Computed values

Within r2SCAN, a-Si₀.₆Tb₀.₄O₁.₈ on top of 1L WS₂ (remark: a learned potential made the glass; this method failed its lab check) is found to have an insulator mass density ρ of 4.572 g/cm3 and an electronic contribution to the insulator's dielectric constant of 2.786.
Within r2SCAN, a-Sn₀.₆Hf₀.₄O₂ on top of Si (remark: a learned potential made the glass; this method failed its lab check) is found to have an insulator mass density ρ of 7.085 g/cm3 and an electronic contribution to the insulator's dielectric constant of 3.920.
amorphous P0.8Dy0.2O1.67N0.42 on GaN was studied in r2SCAN (remark: a learned potential made the glass), where its insulator mass density ρ equals 3.136 g/cm3 and its electronic contribution to the insulator's dielectric constant equals 2.495.
Within r2SCAN, amorphous Sc0.6Mg0.4O1.3 on GaN (remark: a learned potential made the glass) is found to have an insulator mass density ρ of 3.403 g/cm3 and an electronic contribution to the insulator's dielectric constant of 3.700.
Within r2SCAN, a-Si₀.₈Be₀.₂O₁.₈ on top of Si (remark: a learned potential made the glass; this method failed its lab check) is found to have an insulator mass density ρ of 2.295 g/cm3 and an electronic contribution to the insulator's dielectric constant of 2.217.
a-Hf₀.₆Al₀.₄O₁.₈ on top of GaSb was studied in r2SCAN (remark: a learned potential made the glass; this method failed its lab check), where its insulator mass density ρ equals 6.799 g/cm3 and its electronic contribution to the insulator's dielectric constant equals 3.499.
Within r2SCAN, a-Ga₀.₉Sn₀.₁O₁.₅₅ on top of GaN (remark: a learned potential made the glass) is found to have an insulator mass density ρ of 5.217 g/cm3 and an electronic contribution to the insulator's dielectric constant of 3.542.
Within r2SCAN, a-Hf₀.₇Al₀.₃O₁.₈₅ on top of AlGaAs₂ (remark: a learned potential made the glass; this method failed its lab check) is found to have an insulator mass density ρ of 7.587 g/cm3 and an electronic contribution to the insulator's dielectric constant of 3.760.
amorphous Sn0.7Nb0.3O2.15 on InP was studied in r2SCAN (remark: a learned potential made the glass; this method failed its lab check), where its insulator mass density ρ equals 5.064 g/cm3 and its electronic contribution to the insulator's dielectric constant equals 3.768.
Within r2SCAN, a-Ta₂O₅ on top of GaSb (remark: a learned potential made the glass; this method failed its lab check) is found to have an insulator mass density ρ of 6.855 g/cm3 and an electronic contribution to the insulator's dielectric constant of 3.909.
Within r2SCAN, amorphous Y2O3 on Si3Ge (remark: a learned potential made the glass; this method failed its lab check) is found to have an insulator mass density ρ of 4.997 g/cm3 and an electronic contribution to the insulator's dielectric constant of 3.810.
Within r2SCAN, a-Zn₀.₆Ti₀.₄O₁.₄ on top of 4H-SiC (remark: a learned potential made the glass) is found to have an insulator mass density ρ of 4.396 g/cm3 and an electronic contribution to the insulator's dielectric constant of 4.206.
Within r2SCAN, a-Y₀.₉Zn₀.₁O₁.₄₅ on top of GaN (remark: a learned potential made the glass) is found to have an insulator mass density ρ of 4.930 g/cm3 and an electronic contribution to the insulator's dielectric constant of 3.766.
Within r2SCAN, a-P₂O₅ on top of InGaAs₂ (remark: a learned potential made the glass; this method failed its lab check) is found to have an insulator mass density ρ of 1.923 g/cm3 and an electronic contribution to the insulator's dielectric constant of 1.993.
a-Si₀.₉Be₀.₁O₁.₁₆N₀.₅ on top of GaN was studied in r2SCAN (remark: a learned potential made the glass), where its insulator mass density ρ equals 2.418 g/cm3 and its electronic contribution to the insulator's dielectric constant equals 2.617.
Within r2SCAN, a-La₀.₉Sc₀.₁O₁.₅ on top of GaN (remark: a learned potential made the glass) is found to have an insulator mass density ρ of 5.785 g/cm3 and an electronic contribution to the insulator's dielectric constant of 4.140.
amorphous Mg0.7La0.3O1.15 on GaN was studied in r2SCAN (remark: a learned potential made the glass), where its insulator mass density ρ equals 4.277 g/cm3 and its electronic contribution to the insulator's dielectric constant equals 3.380.
a-Mg₀.₇Sc₀.₃O₁.₁₅ on top of 4H-SiC was studied in r2SCAN (remark: a learned potential made the glass), where its insulator mass density ρ equals 3.198 g/cm3 and its electronic contribution to the insulator's dielectric constant equals 3.325.
a-Ta₀.₆Ge₀.₄O₂.₃ on top of Ge₇Sn was studied in r2SCAN (remark: a learned potential made the glass; this method failed its lab check), where its insulator mass density ρ equals 5.587 g/cm3 and its electronic contribution to the insulator's dielectric constant equals 3.335.
a-La₀.₆Y₀.₄O₀.₉₁N₀.₃₉ on top of GaN was studied in r2SCAN (remark: a learned potential made the glass), where its insulator mass density ρ equals 5.330 g/cm3 and its electronic contribution to the insulator's dielectric constant equals 4.682.
Within r2SCAN, a-Sc₀.₆Ti₀.₄O₁.₇ on top of 4H-SiC (remark: a learned potential made the glass) is found to have an insulator mass density ρ of 3.516 g/cm3 and an electronic contribution to the insulator's dielectric constant of 4.293.
Within r2SCAN, a-Zn₀.₈La₀.₂O₁.₁ on top of GaN (remark: a learned potential made the glass) is found to have an insulator mass density ρ of 5.590 g/cm3 and an electronic contribution to the insulator's dielectric constant of 4.070.
a-Ta₀.₆Si₀.₄O₂.₃ on top of Ge was studied in r2SCAN (remark: a learned potential made the glass; this method failed its lab check), where its insulator mass density ρ equals 5.042 g/cm3 and its electronic contribution to the insulator's dielectric constant equals 3.119.
Within r2SCAN, a-Sc₀.₅Ta₀.₅O₁.₇₁N₀.₁₉ on top of 4H-SiC (remark: a learned potential made the glass) is found to have an insulator mass density ρ of 6.028 g/cm3 and an electronic contribution to the insulator's dielectric constant of 4.359.
Within r2SCAN, amorphous Si0.9Ga0.1O1.42N0.35 on Ga2AsSb (remark: a learned potential made the glass; this method failed its lab check) is found to have an insulator mass density ρ of 2.592 g/cm3 and an electronic contribution to the insulator's dielectric constant of 2.548.
Within r2SCAN, a-P₀.₈Hf₀.₂O₂.₄ on top of InSb (remark: a learned potential made the glass; this method failed its lab check) is found to have an insulator mass density ρ of 2.770 g/cm3 and an electronic contribution to the insulator's dielectric constant of 2.168.
a-Si₀.₈Al₀.₂O₀.₇₆N₀.₇₆ on top of Si₃Ge was studied in r2SCAN (remark: a learned potential made the glass; this method failed its lab check), where its insulator mass density ρ equals 2.576 g/cm3 and its electronic contribution to the insulator's dielectric constant equals 2.961.
amorphous Y0.6Si0.4O1.7 on GaN was studied in r2SCAN (remark: a learned potential made the glass), where its insulator mass density ρ equals 4.061 g/cm3 and its electronic contribution to the insulator's dielectric constant equals 3.127.
Within r2SCAN, amorphous Si0.9B0.1O1.42N0.35 on GaN (remark: a learned potential made the glass) is found to have an insulator mass density ρ of 2.313 g/cm3 and an electronic contribution to the insulator's dielectric constant of 2.412.
a-Ge₀.₇Sm₀.₃O₁.₈₅ on top of GaN was studied in r2SCAN (remark: a learned potential made the glass), where its insulator mass density ρ equals 4.871 g/cm3 and its electronic contribution to the insulator's dielectric constant equals 3.056.
Within r2SCAN, a-Be₀.₇La₀.₃O₁.₁₅ on top of 4H-SiC (remark: a learned potential made the glass) is found to have an insulator mass density ρ of 4.522 g/cm3 and an electronic contribution to the insulator's dielectric constant of 3.423.
Within r2SCAN, a-Y₀.₇Si₀.₃O₁.₆₅ on top of 1L MoS₂ (remark: a learned potential made the glass; this method failed its lab check) is found to have an insulator mass density ρ of 4.330 g/cm3 and an electronic contribution to the insulator's dielectric constant of 3.310.